{"formula": "Te₁₁Se", "sg": "C2", "case": "+2% biaxial strain in the (001) plane", "xc": "HSE03", "calculated lowest direct band-gap energy E_dir [eV]": 0.179}
{"formula": "2H-CuAlO2", "sg": "P63/mmc", "xc": "DFT (LDA)", "calculated lowest direct band-gap energy E_dir [eV]": 2.501}
{"formula": "zinc-blende AlAs", "sg": "F-43m", "case": "+1.5% uniaxial strain along [001]", "xc": "GW (G0W0 from PBE)", "calculated lowest direct band-gap energy E_dir [eV]": 2.624, "lab value": "unstrained AlAs (zincblende, F-43m): smallest direct gap 3.14 eV (300 K, transmission)"}
{"formula": "Y₂Al₃BN₆", "sg": "Cm", "case": "on the lattice of In2Al3BN6", "xc": "DFT-r2SCAN", "calculated lowest direct band-gap energy E_dir [eV]": 2.429}